First-principles data

Formula & Space group & Case & Method & Remark & Result \\
\hline
germanium & - & sulfur substitutional neighboring hydrogen at an interstitial site, at the measured lattice, charge +1, atom: Ge with 1 H at 1.53 Å and 3 Ge at 2.42 Å, 1.5 Å from the defect & PBEsol ΔSCF on r2SCAN geometries & such values missed their lab check; one k-point can split like atoms by about 0.3 eV & E$_B$(Ge 2p) − E$_B$(Ge 2p, perfect crystal) -0.04 eV \\
the gas-phase dissociation NbMe⁻ → Nb + CH3⁻ & - & - & ωB97M-V//ωB97X-D3(BJ) & not checked against measurements; a ground state's spin is unsure & dissociation energy D_0 3.14 eV \\
O_i in a-In-Ga-Zn-O (In:Ga:Zn = 2:1:2) & - & at a site where it rests at charge 0 as a peroxide ion, with O bonded to Ga at 1.88 Å, Zn at 2.01 Å, and O bonded to In at 2.12 Å, Zn at 2.16 Å, In at 2.50 Å & HSE06 hybrid DFT & a learned potential made the glass; not checked against measurements, and a related check on crystals missed; a single hole may be bound too weakly; one site in one model & correlation energy U -0.83 eV \\
the reaction RhF* → Rh* + F* on Rh(111) precovered with 6.0 N per nm² & - & 1.01 nm² cell & harmonic transition-state theory on r2SCAN+rVV10//rev-vdW-DF2 & the same calculation in rev-vdW-DF2 missed its lab check on clean surfaces' barriers; the layer has a lower arrangement that the search missed; the slab's lower magnetic state isn't used & log10(k$_f$/s⁻¹) at 200 °C 4.6; log10(k$_f$/s⁻¹) at 300 °C 6.0; log10(k$_f$/s⁻¹) at 400 °C 6.9; log10 of the reverse rate constant in s⁻¹ at 300 °C, per site at unit coverages 8.7 \\
reaction 29/4 Ni2Si(s) + NiCp(NO)(g) → 1/2 Ni31Si12(s) + 1/4 Si3N4(s) + 1/2 SiO2(s) + 15/4 C(s) + 5/4 CH4(g) & - & - & r2SCAN+rVV10//rev-vdW-DF2 & this method missed its lab check, putting depositions too far uphill & electronic energy of reaction -7.96 eV; Gibbs free energy of reaction at 200 °C and 1 bar partial pressure of each gas -7.74 eV; Gibbs free energy of reaction at 300 °C and 1 bar partial pressure of each gas -7.69 eV; Gibbs free energy of reaction at 400 °C and 1 bar partial pressure of each gas -7.63 eV \\
Lu6MoSb2 & P-62m & r2SCAN structure & r2SCAN meta-GGA & without dispersion, so weakly bound layers or chains may lie too far apart & average Fermi velocity 2.51 ×10⁵ m/s \\
the gas-phase reaction Ir(MeCp)(C2H4)2 + H2 → IrH(C2H4)2 + MeCpH & - & - & ωB97M-V//PBE0-D3(BJ) & not checked against measurements & ΔH_298K for the reaction 196.5 kJ/mol; reaction free energy at 298 K and 1 bar 171 kJ/mol; reaction free energy at 500 K and 1 bar 154 kJ/mol; reaction free energy at 700 K and 1 bar 137 kJ/mol \\
gas-phase dissociation Ta(vinyl)Cl4 → Ta(vinyl)Cl3 + Cl & - & - & B2GP-PLYP-D3(BJ)//ωB97X-D3(BJ) & not checked against measurements & bond dissociation energy at 0 K 3.88 eV \\
gaseous FeO(OH) & - & name: hydroxooxoiron & CCSD(T)//ωB97X-D3(BJ) & not checked against measurements; a ground state's spin is unsure & ionization energy without geometry relaxation 10.44 eV; VEA 1.79 eV; adiabatic electron affinity E$_{ea}$ 1.90 eV \\
C$_2$H$_2$ on an a-SiO$_2$ surface with an OH density of 4.1 nm⁻² & - & non-dissociative adsorption, θ = 0.69 nm⁻² & r2SCAN+rVV10 & one small patch, and a learned potential made the glass; the surface is metastable, as it has a lower form; at best metastable, as a reacted form is lower in r2SCAN+rVV10 & VL shift upon adsorption -0.01 eV \\
copper & Fm$\bar{3}$m, #225 & Cu-site In impurity at the 60° dislocation (b = 1/2⟨110⟩), dislocation with b = 1/2⟨110⟩ lying along ⟨110⟩ in the (111) slip plane, defect–image distance 7.6 Å along the line & RPBE on PBEsol geometries & the same calculation in r2SCAN missed its lab check & binding energy to the dislocation (positive = attractive) 0.35 eV \\
N_O in amorphous In-Ga-Zn-O (In:Ga:Zn = 2:3:1) & - & - & HSE06 (relaxed in HSE06) & a learned potential made the glass; not checked against measurements, and a related check on crystals missed; the sites that gave a value needn't be typical & site-to-site spread (1σ) in the reaction energy of filling V_O from ½N$_2$ (empty q = 0, filled q = -1, E$_F$ at the CBM) 0.59 eV; site-to-site spread (1σ) in the reaction energy of filling V_O from ½N$_2$ (empty q = +2, filled q = -1, E$_F$ at the CBM) 0.91 eV \\
wurtzite AlN with 8.33% Zn and 8.33% Ti on the cation sublattice & - & (0001) film, -3% biaxial strain, one Al$_{40}$Zn$_4$Ti$_4$N$_{48}$ SQS, single-domain & DFT (PBEsol) & not checked against measurements & stress-form piezoelectric constant (e33) 1.15 C/m²; stress-form piezoelectric constant (e31) -0.79 C/m²; stress-form piezoelectric constant (e15) -0.50 C/m²; effective piezoelectric stress coefficient e$_{31}$,f of a clamped film -1.15 C/m² \\
Mo(NH2)Cp2 adsorbed on Mo/N-terminated β-Mo2N(001) & - & - & RPBE//rev-vdW-DF2 & the same calculation in rev-vdW-DF2 missed its lab check & formation energy ΔE$_f$ with respect to solid molybdenum and gaseous CH$_4$, NH$_3$ and H$_2$ 12.32 eV \\
bare NiAl(110) & - & C atom (bonded to 2 H, C and Al, and to Al of the surface) of intact adsorbed AlEt3, coverage 1.08 per nm² & r2SCAN on r2SCAN+rVV10 geometries & - & ground-state q$_{Bader}$(C) -0.82 e; q$_{Bader}$(C) with the core hole (hole charge included) -1.40 e; change in adsorbate Bader electron population from the ground state to the core-hole state (overestimates electron transfer) 0.52 \\
a-InGaZnO$_4$ & - & In atom (neighbours O at 2.06, 2.12, 2.15, 2.19 and 2.38 Å; nearest metal Ga at 3.06 Å; 5.17 Å from the defect) at an O vacancy (charge +1; the missing O was bonded to 2 In, 1 Ga and 1 Zn; nearest metals In at 2.1 Å, In at 2.2 Å, Ga at 2.4 Å, Zn at 2.5 Å and In at 3.2 Å) & HSE06 on r2SCAN geometries & not checked against measurements; a learned potential made the glass; this method's Ga and In couplings were 30 to 70% too small in two measured radicals; the isotropic part lacks core polarization; this form is never the stable one in HSE06 & A$_{iso}$(¹¹⁵In) 53.0 MHz; smallest-magnitude eigenvalue of the In-115 hyperfine matrix 51.4 MHz; second-strongest principal hyperfine coupling to the indium-115 nucleus 51.4 MHz; strongest principal hyperfine coupling to the indium-115 nucleus 56.1 MHz \\
bare ruthenium(0001) & - & reaction Ru(EtCp)2 → C14H17Ru* + H* (by C-H scission; Ru(EtCp)2 = bis(ethylcyclopentadienyl)ruthenium) at a full inhibitor layer of acetylacetone (enol) (bound by Hacac → C5H7O2* + ½ H2; 2.5 per nm²), less one molecule per cell,, 1.57 nm² periodic slab, gas held at 10 Pa & transition-state theory on r2SCAN+rVV10 & not checked against measurements; assumes that the H is carried off; with estimated vibrations & log10 of net reaction events per site per second at 150 °C, disregarding competing reactions 4.2; log10 of net reaction events per site per second at 250 °C, disregarding competing reactions 4.1; log10 of net reaction events per site per second at 350 °C, disregarding competing reactions 3.7 \\
aluminum nitride & - & cadmium substituting for aluminum, charge state -1, free-carrier scattering neglected, defect concentration 1 × 10²⁰ cm⁻³, directionally averaged & r2SCAN + T-matrix and Boltzmann transport & this method missed its lab check on dopants that give free carriers; the defect's scattering is probably a little low & lattice thermal conductivity κ$_L$ at 300 K including only the force-constant perturbation of the defect 210 W m⁻¹ K⁻¹ \\
gas-phase ion-pair formation e⁻ + MoCl4(NEtMe) → MoCl4⁻ + NEtMe⁺ (rearranged) + e⁻ & - & - & B2GP-PLYP-D3(BJ)//ωB97X-D3(BJ) & not checked against measurements & thermodynamic energy threshold E$_{thr}$ at 0 K 4.63 eV \\
aqueous oxidation of the Ge-H bond of GeH(GeH3)2-H (a cluster model of germanium) by H2O2 with F⁻ & - & +3 explicit H2O, [preassociated etchant] = 1 M, one-step oxidation & PBE0-D3(BJ)/SMD//B3LYP-D4 & this method missed its lab check; B3LYP-D4 and ωB97M-V disagree, so the saddle may be misplaced; ωB97M-V's barriers for Ge and SiGe are far above those from measured etch rates & Gibbs free energy barrier at 25 °C (largest rise from the reactants or any preceding minimum) 128.9 kJ/mol; decadic logarithm of the Eyring–Polanyi rate per bond in s⁻¹ at 25 °C with the pre-formed etchant complex at 1 mol dm⁻³ -9.8 \\
F in place of one N atom 4.3 Å below the TiN(100) surface & - & - & rev-vdW-DF2 & - & height of the fluorine atom over the uppermost atoms of the pristine surface -4.27 Å; off-site relaxation distance of fluorine 0.02 Å; shortest d(F–Ti) 2.28 Å; atoms-in-molecules (AIM) charge of fluorine -0.88 e; maximal displacement magnitude among host atoms 0.24 Å \\
interstitial H in amorphous Ga2O3 & - & charge +1, as a hydroxyl whose O is bonded to Ga at 1.87 Å, Ga at 1.95 Å, with the next O 1.64 Å from H & r2SCAN meta-GGA & a learned potential made the glass; this method's wavenumbers just missed their lab check & O-H stretching vibration wavenumber without anharmonic correction 2942 1/cm; d(O–H) 1.002 Å; net charge on H by Bader partitioning 0.63 e \\
EtOH adsorbed on bare Ta(110) & - & coverage 0.81 per nm², intact & r2SCAN+rVV10 & at best metastable, as a reacted form is lower in r2SCAN+rVV10 & adsorbate net charge from Bader analysis -0.09 e; Φ(with adsorbate) − Φ(without adsorbate) -0.90 eV \\
Mn2 cluster on W(110) & - & most stable configuration found, no reaction with the surface & r2SCAN+rVV10 & this method missed its lab check & average adatom–adatom binding energy per atom of the cluster, isolated-adatom reference (positive = attractive) 0.08 eV; energy to remove one atom from the cluster as an isolated adatom 0.16 eV; mean adsorption energy per atom relative to free atoms (positive = exothermic) 3.59 eV \\